## Cs2MgAsI (Ima2)
DFT-LDA results
ρ_calc: 4.101 g cm⁻³
average nearest-neighbor distance ⟨dNN⟩: 3.032 angstrom
lattice parameter along the a axis: 6.938 angstrom
b-axis lattice constant: 14.79 angstrom
c-axis length: 7.766 angstrom
average Mg-site bond length (2 nearest neighbors): 2.523 angstrom

## HfFeGe (P-62m)
DFT (r2SCAN) results
V/N: 14.9 Å3/atom

## high-temperature tetragonal niobium oxyphosphate, -3% biaxial strain in the (001) plane
PET-OMat-S (machine-learned potential) results
strain energy per atom: 19.97 meV/atom
avg. in-plane stress (+ = tension): -8.051 GPa

## tetragonal ordered Ta0.5Nb0.5Ru3 (P4/mmm)
WC results
electronic DOS in a window of about ±0.2 eV centered on the Fermi energy: 1.127 states/eV per atom